Computed values

* V5W5Mo2 (C2/m): r²SCAN Im ε_inter at ħω = 0.5 eV 82, Im ε_inter at ħω = 0.75 eV 47, Im ε_inter at ħω = 1 eV 36, Im ε_inter at ħω = 1.25 eV 33, Im ε_inter at ħω = 1.5 eV 30, Im ε_inter at ħω = 2 eV 25
* Yb3Ni6Si2 (Im-3m): r²SCAN (remark: metallic, and in good metals electrons carry most of the heat) ratio of bulk to shear moduli (K/G) 1.67, longitudinal wave speed cL 4.64 km s⁻¹, shear wave velocity 2.68 km s⁻¹, average acoustic velocity 2.97 km s⁻¹, T_Debye 360 K, amorphous limit of the lattice thermal conductivity 0.92 W/mK
* Mg1 Y1 Zn2 (P63/mmc): r²SCAN bare conduction-electron plasma energy Ep 3.62 eV, lowest of the three principal unscreened plasma energies 2.97 eV, lowest-energy plasmon 12.54 eV, localized surface plasmon resonance quality factor −ε1/ε2 at 633 nm 0.05, fraction of incident sunlight absorbed by an opaque specimen 43 %, T_vis of a 10 nm film 22 %
* Be1 Ta1 (Cmcm): r²SCAN Im ε_inter at ħω = 3 eV 11, Im ε_inter at ħω = 5 eV 11
* CLYC (cesium lithium yttrium chloride): r2SCAN+SOC energy separation of the spin-split valence bands 0.00 meV, valence-band linear Rashba/Dresselhaus spin-splitting coefficient 0.00 eV Å, ΔSO (conduction band) 0.052 eV, energy separation of the spin-split conduction bands 0.00 meV, conduction-band spin-splitting coefficient α 0.00 eV Å
* Ag1 As3 La2 Pd4 (P-4m2): r²SCAN La 5d PDOS per atom integrated over occupied states 2.0, La 5d-band center vs. EF (occupied states) -2.65 eV, La 4f PDOS per atom integrated over occupied states 0.2, La 4f-band center vs. EF (occupied states) -2.00 eV, Pd 4d PDOS per atom integrated over occupied states 9.3, Pd 4d-band center vs. EF (occupied states) -3.31 eV
* HfV3Ga2N2 (P3m1): r²SCAN largest spin magnetic moment in an atom-centered sphere 1.02 Bohr magnetons
* K2LaIO6 (Fm-3m): r2SCAN+SOC bandgap (r2SCAN, SOC included) 3.23 eV
* In1 Pd6 Te2 (P-62m): r²SCAN Im ε_inter at ħω = 3 eV 10, Im ε_inter at ħω = 5 eV 4.8
* TaMnFeCo (F-43m): r²SCAN reflectance at 450 nm 55 %, reflectance at 550 nm 55 %, reflectance at 633 nm 54 %, reflectance at 650 nm 54 %
* Ni4 Pd1 V5 (P4/mmm): r²SCAN largest spin magnetic moment in an atom-centered sphere 0.69 Bohr magnetons
* Pd3 Sc5 (P63/mcm): r²SCAN bare conduction-electron plasma energy Ep 2.42 eV, lowest of the three principal unscreened plasma energies 2.18 eV, lowest-energy plasmon 10.34 eV, localized surface plasmon resonance quality factor −ε1/ε2 at 633 nm 0.39, fraction of incident sunlight absorbed by an opaque specimen 42 %, T_vis of a 10 nm film 33 %
* SrMg9Zn3 (C2/m): r²SCAN L* (CIELAB colour) 92, CIELAB a* 0.00, b* value 0.00, C*ab 0.00
* Ta6NbRu5 (Immm): r²SCAN Ta 5d PDOS per atom integrated over occupied states 3.8, Ta 5d-band center vs. EF (occupied states) -3.43 eV, Nb 4d PDOS per atom integrated over occupied states 4.6, Nb 4d-band center vs. EF (occupied states) -2.53 eV, Ru 4d PDOS per atom integrated over occupied states 7.3, Ru 4d-band center vs. EF (occupied states) -3.63 eV
* B2 Hf1 Nb1 (Amm2): r²SCAN average Bader charge of Hf 1.49 e, average Bader charge of Nb 0.88 e, average Bader charge of B -1.18 e
* Ag3 P1 S3 (R3c): r²SCAN mean atomic volume 21 Å^3/atom